BCl<sub>3</sub> adsorption complex on OH-covered amorphous SiO<sub>2</sub>, with 4.1 OH groups/nm², molecular adsorption, coverage 0.69 nm⁻² by HSE06-D3//r2SCAN+rVV10 (remark: the same calculation in r2SCAN+rVV10 missed its lab check; one small patch, and a learned potential made the glass; the surface is metastable, as it has a lower form) => electronic adsorption energy ΔE<sub>ads</sub>, exothermic negative -0.87 eV
Si<sub>3</sub>H<sub>8</sub> adsorbed on the O-precovered (12.1 nm⁻²), Si-terminated (112) surface of tetragonal MoSi<sub>2</sub>, 1.24 nm² of surface per periodic cell by rev-vdW-DF2 (remark: this method missed its lab check on clean surfaces; the surface itself rearranges; the layer has a lower arrangement that the search missed; may include a further rebuilding of the surface) => adsorbate binding energy (negative = attractive) -0.76 eV
SnCl4 adsorbed on β-Si3N4(0001) with 6.0 NH2 and 6.0 NH per nm², coverage 0.67 per nm², intact by ωB97M-V//r2SCAN+rVV10 (remark: not checked against measurements) => electronic adsorption energy ΔE<sub>ads</sub>, exothermic negative -1.12 eV
CF<sub>3</sub>COOH adsorbed at the bare (101) facet of anatase-phase TiO<sub>2</sub>, molecular adsorption, coverage 0.86 nm⁻² by r2SCAN+rVV10 (remark: not checked against measurements) => electronic adsorption energy ΔE<sub>ads</sub>, exothermic negative -1.33 eV
tris(N,N'-diisopropylformamidinato)indium adsorbed on bare Cu(111), molecular adsorption, coverage 0.67 nm⁻² by r2SCAN+rVV10 (remark: this method missed its lab check) => electronic adsorption energy ΔE<sub>ads</sub>, exothermic negative -1.60 eV
Ta(NMe2)5 adsorbed on bare Co(0001), molecular adsorption, coverage 0.68 nm⁻² by vdW-DF2 (remark: the same calculation in r2SCAN+rVV10 missed its lab check) => electronic adsorption energy ΔE<sub>ads</sub>, exothermic negative -0.83 eV
ClF<sub>3</sub> adsorbed on the hydroxylated monoclinic ZrO<sub>2</sub> (-111) surface (4.5 bridging OH/nm²), molecular adsorption, coverage 0.75 nm⁻² by HSE06-D3//r2SCAN+rVV10 (remark: not checked against measurements; at best metastable, as a reacted form is lower in r2SCAN+rVV10) => electronic adsorption energy ΔE<sub>ads</sub>, exothermic negative -1.40 eV
adsorbed CH<sub>4</sub> on Si-terminated Mo<sub>5</sub>Si<sub>3</sub>(110) by r2SCAN+rVV10//rev-vdW-DF2 (remark: the same calculation in rev-vdW-DF2 missed its lab check) => adsorbate binding energy (negative = attractive) -0.16 eV